| crystal | space group | theory | result |
|---|---|---|---|
| monoclinic BaO3Sn2 | C2/m, No. 12 | r2SCAN+rVV10 | calculated VBM–CBM gap 0.36 eV |
| rhombohedral Au6BaGe3 | R3, No. 146 | r2SCAN | Im ε_inter at ħω = 0.5 eV 83; Im ε_inter at ħω = 0.75 eV 41; Im ε_inter at ħω = 1 eV 36; Im ε_inter at ħω = 1.25 eV 29; Im ε_inter at ħω = 1.5 eV 25; Im ε_inter at ħω = 2 eV 24 |
| monoclinic AgAuSn2Te4 | P2/m, No. 10 | r2SCAN+rVV10 | free-carrier plasma energy without interband screening 5.01 eV; minimum unscreened plasma energy over polarizations 4.93 eV; lowest volume plasmon energy E_p 15.09 eV; α_s (opaque sample) 41 %; visible transmittance T_vis at a film thickness of 10 nm 15 %; width of the energy range where the principal components of Re ε differ in sign 0.00 eV |
| tetragonal F6HgSb | P42/mcm, No. 132 | r2SCAN | Hg-projected spin moment magnitude from a calculation with spin-orbit coupling 0.28 μB |